Calculated properties

At the r²SCAN+rVV10 level, ZrRu(110) on top of Ga2AsP(100) [zincblende (110)] (remark: this method failed a lab check: work of separation) shows an interfacial work of separation of 2.90 J/m^2.
According to DFT-r2SCAN, an amorphous BO0.6N0.6/4H-SiC gate stack (remark: a learned potential made the glass) has a density of the insulating layer of 1.727 g/cc and a high-frequency dielectric constant of the insulator of 2.635.
At the HSE06 + spin-orbit coupling level, the GaAs–Si0.0625Ge0.8125Sn0.125 heterointerface, coherently strained to (110)-oriented Ge (remark: this method failed a lab check: barrier for electrons) shows an Ec(Si0.0625Ge0.8125Sn0.125) - Ec(GaAs) of -0.135 eV.
According to r²SCAN+rVV10, NiAl(110) on top of ZnGeAs2(110) (remark: this method failed a lab check: work of separation) has an interfacial work of separation of 1.54 J/m^2.
At the r²SCAN+rVV10 with HSE06 band edges level, a WTe2/WSeS van der Waals heterostructure shows an Ec(WTe2) - Ec(WSeS) of 0.369 eV.
According to r²SCAN+rVV10, BaAg2(011) on top of La2SiO5(10-1) (remark: this method failed a lab check: work of separation) has an interfacial work of separation of 0.84 J/m^2.
At the r²SCAN+rVV10 level, NiTe2(0001) on top of Mg4Ta2O9(0001) shows a shortest nearest-neighbor distance across the interface of 2.98 angstrom and an interface dipole potential of 0.16 eV.
At the r²SCAN+rVV10 with HSE06 band edges level, C2/m NbTe2(10-1) on C2/c SrGeO3(11-1) (remark: this method failed a lab check: a barrier's change between two metals on one substrate) shows a barrier height ΦBn of 1.36 eV and a barrier height ΦBp of 3.91 eV.
At the r²SCAN+rVV10 level, AlInAs2(001) [zincblende (100)] on top of RbNdO2(10-14) shows an interfacial work of separation of 0.67 J/m^2, a shortest nearest-neighbor distance across the interface of 2.07 angstrom and an interface dipole potential of 1.84 eV.
At the r²SCAN with HSE06 band edges level, Au on 3C-SiC(100) (remark: this method failed its lab check) shows a barrier height ΦBn of 0.19 eV and a barrier height ΦBp of 2.03 eV. When Au on SiC (3C) is measured, the Schottky barrier for electrons is 1.39 eV (film, (111) face, 5 um radius diode, grown on 4H-SiC, I-V by C-AFM) and the Schottky barrier for holes is 1.12 eV (300 K, p-type, I-V).
According to DFT-HSE06, P-4m2 AlInP2(100) [zincblende (110)] on I-42d CuAlSe2(110) (remark: not checked against measurements) has an Ev(AlInP2) - Ev(CuAlSe2) of 0.12 eV and an Ec(AlInP2) - Ec(CuAlSe2) of 0.00 eV.
At the DFT-r2SCAN level, crystalline CdNb/amorphous Al2O3 (remark: a learned potential made the glass; this method failed its lab check) shows an EWF of 3.939 eV.